DFT results

Crystal	Case	Functional	Remark	Result
In(CH3)3 + CH3 → In(CH2)(CH3)2 + CH4 (abstraction, gas phase)	-	ωB97X-D3(BJ)	-	entropy of activation at 298 K with respect to the free reactants (doublet channel, 1 bar standard state) -131.1 J/(mol K); zero-point energy correction to the activation enthalpy from separated reactants (doublet pathway) -1.2 kJ mol⁻¹
gas-phase oxidative addition Ir(C2H4)Cp + CH3CH2I → Ir(C2H4)(C2H5)CpI	-	ωB97X-D3(BJ)	-	ΔS‡(298 K, 1 bar) relative to separated reactants on the singlet surface -184.5 J/(mol K); zero-point energy correction to the activation enthalpy from separated reactants (singlet pathway) 3.5 kJ mol⁻¹
gas-phase oxidative addition Ru(PhEt) + H2O → RuH(PhEt)(OH)	PhEt: ethylbenzene	ωB97X-D3(BJ) (ωB97X-V for some structures)	-	ΔS‡(298 K, 1 bar) relative to separated reactants on the singlet surface -154.9 J/(mol K); zero-point energy correction to the activation enthalpy from separated reactants (singlet pathway) -1.2 kJ mol⁻¹
silyl-transfer reaction Zn(C2H5)2 + SiH4 → Zn(C2H5)(SiH3) + C2H6 in the gas phase	-	ωB97X-D3(BJ)	-	ΔS‡(298 K, 1 bar) relative to separated reactants on the singlet surface -125.6 J/(mol K); zero-point energy correction to the activation enthalpy from separated reactants (singlet pathway) -2.0 kJ mol⁻¹
gas-phase reaction HfCp2Cl2 + Si(NH2)3 → HfCp2Cl + SiCl(NH2)3	second reactant: a molecular model of a K centre, which is a threefold Si with an unpaired electron; surface modeled: silicon nitride	ωB97X-D3(BJ)	-	entropy of activation at 298 K with respect to the free reactants (doublet channel, 1 bar standard state) -184.2 J/(mol K); zero-point energy correction to the activation enthalpy from separated reactants (doublet pathway) 2.4 kJ mol⁻¹
vapor-phase conversion of PtCl2(CO)2 into PtHCl2I(CO)2 via HI oxidative addition	-	ωB97X-D3(BJ)	-	ΔS‡(298 K, 1 bar) relative to separated reactants on the singlet surface -135.4 J/(mol K); zero-point energy correction to the activation enthalpy from separated reactants (singlet pathway) -2.0 kJ mol⁻¹
gas-phase ligand exchange between PtCl2(CO)2 and SiH2Cl2 to form PtHCl(CO)2 and SiHCl3	-	ωB97X-D3(BJ)	-	ΔS‡(298 K, 1 bar) relative to separated reactants on the singlet surface -173.7 J/(mol K); zero-point energy correction to the activation enthalpy from separated reactants (singlet pathway) 2.1 kJ mol⁻¹
gas-phase abstraction Rh(acac)3 + OH → Rh(CH3C(O)CHC(CH2)O)(acac)2 + H2O	acac: acetylacetonate	ωB97X-D3(BJ)	-	entropy of activation at 298 K with respect to the free reactants (doublet channel, 1 bar standard state) -141.1 J/(mol K); zero-point energy correction to the activation enthalpy from separated reactants (doublet pathway) -3.7 kJ mol⁻¹
gas-phase reaction Si(CH3)2(N(CH3)2)2 + SiH(OSiH3)3 → Si(CH3)2(N(CH3)2)(Si(OSiH3)3) + HN(CH3)2	second reactant: a molecular model of a hydride; surface modeled: silica	ωB97X-D3(BJ)	-	ΔS‡(298 K, 1 bar) relative to separated reactants on the singlet surface -200.0 J/(mol K); zero-point energy correction to the activation enthalpy from separated reactants (singlet pathway) 14.6 kJ mol⁻¹
the gas-phase silylation IrH(CO)4 + SiH4 → Ir(SiH3)(CO)4 + H2	-	ωB97X-D3(BJ)	-	ΔS‡(298 K, 1 bar) relative to separated reactants on the singlet surface -141.4 J/(mol K); zero-point energy correction to the activation enthalpy from separated reactants (singlet pathway) -4.6 kJ mol⁻¹
formation of RuCl(CO)3 and HCl from RuCl2(CO)3 and a free H atom via gas-phase abstraction	-	ωB97X-D3(BJ)	-	entropy of activation at 298 K with respect to the free reactants (doublet channel, 1 bar standard state) -97.8 J/(mol K); zero-point energy correction to the activation enthalpy from separated reactants (doublet pathway) 12.4 kJ mol⁻¹
the gas-phase protolysis TiF4 + CH3CH(CH3)OH → Ti(CH3CH(CH3)O)F3 + HF	-	ωB97X-D3(BJ)	-	ΔS‡(298 K, 1 bar) relative to separated reactants on the singlet surface -164.6 J/(mol K); zero-point energy correction to the activation enthalpy from separated reactants (singlet pathway) -5.1 kJ mol⁻¹
protonolysis reaction SnCl4(g) + N2H4(g) → Sn(NH2NH)Cl3(g) + HCl(g)	-	ωB97X-D3(BJ)	-	ΔS‡(298 K, 1 bar) relative to separated reactants on the singlet surface -147.8 J/(mol K); zero-point energy correction to the activation enthalpy from separated reactants (singlet pathway) -8.9 kJ mol⁻¹
protonolysis reaction Ir(CH2CHCH2)(CO)3(g) + N2H4(g) → Ir(NH2NH)(CO)3(g) + CH3CHCH2(g)	-	ωB97X-D3(BJ)	-	ΔS‡(298 K, 1 bar) relative to separated reactants on the singlet surface -171.0 J/(mol K); zero-point energy correction to the activation enthalpy from separated reactants (singlet pathway) -7.2 kJ mol⁻¹
the gas-phase abstraction SiH3N(CH3)2 + H → SiH3N(CH2)(CH3) + H2	-	ωB97X-D3(BJ)	-	entropy of activation at 298 K with respect to the free reactants (doublet channel, 1 bar standard state) -91.2 J/(mol K); zero-point energy correction to the activation enthalpy from separated reactants (doublet pathway) -6.1 kJ mol⁻¹
gas-phase reaction MoOF4 + cyclo[NHSiH2NHSiH2] → Mo(cyclo[NSiH2NHSiH2])(OH)F4	second reactant: a molecular model of a silazane ring of two Si; surface modeled: silicon nitride	ωB97X-D3(BJ)	a structure keeps a stray imaginary mode	ΔS‡(298 K, 1 bar) relative to separated reactants on the singlet surface -169.3 J/(mol K); zero-point energy correction to the activation enthalpy from separated reactants (singlet pathway) -5.2 kJ mol⁻¹
addition MoO2F2(g) + HI(g) → MoO(OH)F2I(g)	-	ωB97X-D3(BJ)	-	ΔS‡(298 K, 1 bar) relative to separated reactants on the singlet surface -143.2 J/(mol K); zero-point energy correction to the activation enthalpy from separated reactants (singlet pathway) 0.4 kJ mol⁻¹
gas-phase ligand exchange Cu(acac)2 + SiH3N(CH3)2 → Cu(N(CH3)2)(acac) + SiH3OC(CH3)(CHC(CH3)(O))	acac: acetylacetonate	ωB97X-D3(BJ)	-	entropy of activation at 298 K with respect to the free reactants (doublet channel, 1 bar standard state) -188.8 J/(mol K); zero-point energy correction to the activation enthalpy from separated reactants (doublet pathway) 2.3 kJ mol⁻¹
the gas-phase addition MoO2Cl2 + HCl → MoO(OH)Cl3	-	ωB97X-D3(BJ)	-	ΔS‡(298 K, 1 bar) relative to separated reactants on the singlet surface -145.3 J/(mol K); zero-point energy correction to the activation enthalpy from separated reactants (singlet pathway) 1.0 kJ mol⁻¹
vapor-phase conversion of IrCl3 into IrHCl4 via HCl oxidative addition	-	ωB97X-D3(BJ)	-	activation entropy ΔS‡ at 298 K and 1 bar (triplet pathway, relative to isolated reactants) -147.7 J/(mol K); zero-point energy contribution to the activation enthalpy relative to the separated reactants on the triplet pathway 1.3 kJ mol⁻¹
silyl-transfer reaction Si(OCH3)4 + Si2H6 → CH3OSi(OCH3)(SiH3)OCH3 + SiH3OCH3 in the gas phase	-	ωB97X-D3(BJ)	-	ΔS‡(298 K, 1 bar) relative to separated reactants on the singlet surface -193.6 J/(mol K); zero-point energy correction to the activation enthalpy from separated reactants (singlet pathway) 11.1 kJ mol⁻¹
protolytic ligand substitution of TiCl4(g) with HN(CH3)2(g) that produces Ti(N(CH3)2)Cl3(g) and releases HCl(g)	-	ωB97X-D3(BJ)	-	ΔS‡(298 K, 1 bar) relative to separated reactants on the singlet surface -152.1 J/(mol K); zero-point energy correction to the activation enthalpy from separated reactants (singlet pathway) -12.4 kJ mol⁻¹
gas-phase reaction Hf(CH3)2Cp2 + Si(OH)(OSiH3)3 → Hf(OSi(OSiH3)3)(CH3)Cp2 + CH4	second reactant: a molecular model of a lone silanol; surface modeled: silica	ωB97X-D3(BJ)	-	ΔS‡(298 K, 1 bar) relative to separated reactants on the singlet surface -236.8 J/(mol K); zero-point energy correction to the activation enthalpy from separated reactants (singlet pathway) 5.3 kJ mol⁻¹
formation of MoBr3 and HBr from MoBr4 and a free H atom via gas-phase abstraction	-	ωB97X-D3(BJ)	-	activation entropy at 298 K and 1 bar (from separated reactants, quartet path) -77.4 J/(mol K); zero-point contribution to the activation enthalpy (from separated reactants, quartet path) 1.6 kJ/mol